DFT-PBEsol gives perovskite LaScO3 ((001) film at -2% biaxial strain, space group P21/m, pseudocubic axes a ≤ b, single domain at 0 K and fixed strain) (remark: not checked against measurements) a mean static permittivity of 29.6, a static permittivity normal to the film of 34.1, a static permittivity along a of 26.1, a static permittivity along b of 28.6 and a static permittivity along c of 34.1.
r²SCAN+rVV10 with PBEsol's Born charges and ε∞ gives a (111) SrTiO3/SrHfO3 perovskite SL (repeat unit of 1 + 3 cation layers, cell fully relaxed in P21/c, pseudocubic a, b, c from shortest to longest, fixed-cell monodomain response at 0 K) (remark: not checked against measurements; omits the quantum motion that keeps real SrTiO3 non-polar) a mean static permittivity of 40.1, a static permittivity normal to the layers of 35.9, a static permittivity along a of 40.1, a static permittivity along b of 40.0 and a static permittivity along c of 40.0.